Simulation summary

At the DFT (r2SCAN) level, tetragonal Sc4Pd3Cu (P4/mmm) shows a scandium 3d occupation number per atom of 1.8, a DOS-weighted average of E − EF over occupied Sc 3d states of -2.30 eV, a palladium 4d occupation number per atom of 9.3, a DOS-weighted average of E − EF over occupied Pd 4d states of -3.74 eV, a copper 3d occupation number per atom of 9.7 and a DOS-weighted average of E − EF over occupied Cu 3d states of -3.34 eV.

At the r2SCAN+rVV10 level, orthorhombic BiIn2Te3 (Immm) shows a bismuth 6s occupation number per atom of 2.0, a DOS-weighted average of E − EF over occupied Bi 6s states of -11.21 eV, a bismuth 6p occupation number per atom of 2.7, a DOS-weighted average of E − EF over occupied Bi 6p states of -3.65 eV, an indium 5s occupation number per atom of 1.6 and a DOS-weighted average of E − EF over occupied In 5s states of -4.43 eV.

According to DFT (r2SCAN), monoclinic BaNd2BeO5 (P21/c) has a barium 5p occupation number per atom of 5.8, a barium 5p band centre (filled states only, valence band top at zero) of -10.63 eV, a neodymium 5d occupation number per atom of 1.3, a neodymium 5d band centre (filled states only, valence band top at zero) of -2.23 eV, an oxygen 2p occupation number per atom of 5.0 and an oxygen 2p band centre (filled states only, valence band top at zero) of -1.66 eV.

According to DFT (r2SCAN), Ca4Ni3In16 (P4/mmm) has a nickel 3d occupation number per atom of 8.9, a DOS-weighted average of E − EF over occupied Ni 3d states of -1.93 eV, an indium 5s occupation number per atom of 1.2, a DOS-weighted average of E − EF over occupied In 5s states of -5.56 eV, an indium 5p occupation number per atom of 2.2 and a DOS-weighted average of E − EF over occupied In 5p states of -3.06 eV.

At the DFT (r2SCAN) level, orthorhombic BaAuAl2 (Cmcm) shows a barium 5p occupation number per atom of 6.0, a DOS-weighted average of E − EF over occupied Ba 5p states of -13.90 eV, a gold 5d occupation number per atom of 9.6, a DOS-weighted average of E − EF over occupied Au 5d states of -5.69 eV, an aluminum 3p occupation number per atom of 2.6 and a DOS-weighted average of E − EF over occupied Al 3p states of -2.78 eV.

According to r2SCAN+U, rhombohedral Cd2MnPuO6 (R-3) has a plutonium 5f occupation number per atom of 4.8, a plutonium 5f band centre (filled states only, valence band top at zero) of -1.54 eV, an oxygen 2p occupation number per atom of 4.9 and an oxygen 2p band centre (filled states only, valence band top at zero) of -3.00 eV.

According to DFT (r2SCAN), cubic ScRhGa3 (Pm-3m) has a scandium 3d occupation number per atom of 2.0, a DOS-weighted average of E − EF over occupied Sc 3d states of -2.37 eV, a rhodium 4d occupation number per atom of 8.3, a DOS-weighted average of E − EF over occupied Rh 4d states of -3.07 eV, a gallium 4s occupation number per atom of 1.1 and a DOS-weighted average of E − EF over occupied Ga 4s states of -7.04 eV.

At the DFT (r2SCAN) level, Ca2YbRuO6 (P21/c) shows an oxygen 2p occupation number per atom of 5.0 and an oxygen 2p band centre (filled states only, valence band top at zero) of -2.78 eV.

At the r2SCAN+U level, monoclinic Li2MnFe(BO3)2 (Cc) shows an oxygen 2p occupation number per atom of 5.1 and an oxygen 2p band centre (filled states only, valence band top at zero) of -4.32 eV.

According to DFT (r2SCAN), Sr2SnMoO6 (P21/c) has an oxygen 2p occupation number per atom of 5.1 and an oxygen 2p band centre (filled states only, valence band top at zero) of -4.72 eV.

At the DFT (r2SCAN) level, triclinic MnGeO (P1) shows a manganese 3d occupation number per atom of 5.3, a DOS-weighted average of E − EF over occupied Mn 3d states of -3.44 eV, a germanium 4s occupation number per atom of 1.5, a DOS-weighted average of E − EF over occupied Ge 4s states of -8.06 eV, a germanium 4p occupation number per atom of 2.5 and a DOS-weighted average of E − EF over occupied Ge 4p states of -3.60 eV.

According to DFT (r2SCAN), monoclinic Ag7Zn2Ga3 (P2/m) has a gallium 4p occupation number per atom of 2.6 and a DOS-weighted average of E − EF over occupied Ga 4p states of -3.65 eV.

At the DFT (r2SCAN) level, tetragonal Zn2InGa2 (P4/mbm) shows a zinc 3d occupation number per atom of 10, a DOS-weighted average of E − EF over occupied Zn 3d states of -7.72 eV, an indium 5s occupation number per atom of 1.3, a DOS-weighted average of E − EF over occupied In 5s states of -4.63 eV, an indium 5p occupation number per atom of 1.9 and a DOS-weighted average of E − EF over occupied In 5p states of -4.19 eV.

At the r2SCAN+rVV10 level, rhombohedral CaIn2SnCl6 (R3) shows a chlorine 3p occupation number per atom of 5.5 and a chlorine 3p band centre (filled states only, valence band top at zero) of -2.66 eV.

According to r2SCAN+U, rhombohedral K3Fe(SO4)3 (R-3) has a potassium 3p occupation number per atom of 6.0, a potassium 3p band centre (filled states only, valence band top at zero) of -10.97 eV, an iron 3d occupation number per atom of 5.6, an iron 3d band centre (filled states only, valence band top at zero) of -5.86 eV, a sulfur 3p occupation number per atom of 1.2 and a sulfur 3p band centre (filled states only, valence band top at zero) of -5.94 eV.

At the DFT (r2SCAN) level, cubic CoRuGaSi (F-43m) shows a gallium 4p occupation number per atom of 2.2, a DOS-weighted average of E − EF over occupied Ga 4p states of -5.29 eV, a silicon 3p occupation number per atom of 2.7 and a DOS-weighted average of E − EF over occupied Si 3p states of -5.35 eV.

According to r2SCAN+rVV10, orthorhombic La2Te (Cmcm) has a tellurium 5p occupation number per atom of 4.2 and a DOS-weighted average of E − EF over occupied Te 5p states of -3.79 eV.

According to DFT (r2SCAN), TaIr5Ga4 (P4/mmm) has a gallium 4p occupation number per atom of 2.2 and a DOS-weighted average of E − EF over occupied Ga 4p states of -5.46 eV.

According to r2SCAN+rVV10, monoclinic K2ReBr4F2 (C2/m) has a fluorine 2p occupation number per atom of 5.6 and a fluorine 2p band centre (filled states only, valence band top at zero) of -4.67 eV.

At the r2SCAN+rVV10 level, monoclinic C10H5Ag2N3O4 (Cc) shows a silver 4d occupation number per atom of 9.8, a silver 4d band centre (filled states only, valence band top at zero) of -2.28 eV, a carbon 2p occupation number per atom of 2.3, a carbon 2p band centre (filled states only, valence band top at zero) of -5.68 eV, an oxygen 2p occupation number per atom of 4.7 and an oxygen 2p band centre (filled states only, valence band top at zero) of -4.28 eV.

At the r2SCAN+U level, orthorhombic Mn3GeO4 (Pmn21) shows a manganese 3d occupation number per atom of 5.2, a manganese 3d band centre (filled states only, valence band top at zero) of -3.03 eV, a germanium 4s occupation number per atom of 1.5, a germanium 4s band centre (filled states only, valence band top at zero) of -5.48 eV, a germanium 4p occupation number per atom of 1.4 and a germanium 4p band centre (filled states only, valence band top at zero) of -4.06 eV.

At the r2SCAN+rVV10 level, Po2Se (P63mc) shows a polonium 6p occupation number per atom of 3.7, a polonium 6p band centre (filled states only, valence band top at zero) of -2.92 eV, a selenium 4p occupation number per atom of 4.5 and a selenium 4p band centre (filled states only, valence band top at zero) of -2.22 eV.

According to DFT (r2SCAN), tetragonal SrPdP (I41md) has a palladium 4d occupation number per atom of 9.4, a DOS-weighted average of E − EF over occupied Pd 4d states of -3.22 eV, a phosphorus 3p occupation number per atom of 4.2 and a DOS-weighted average of E − EF over occupied P 3p states of -2.81 eV.

At the DFT (r2SCAN) level, monoclinic LiAcNbN3 (C2/c) shows a nitrogen 2p occupation number per atom of 4.1 and a nitrogen 2p band centre (filled states only, valence band top at zero) of -2.25 eV.